Computed values

Calculations on MgBeCu2F8 (P-1) with WC (remark: doubtful: it includes the strain energy of another functional's geometry) yield a mixing energy relative to MgCuF4 and BeCuF4 in the P21/c structure of 8.938 meV per atom.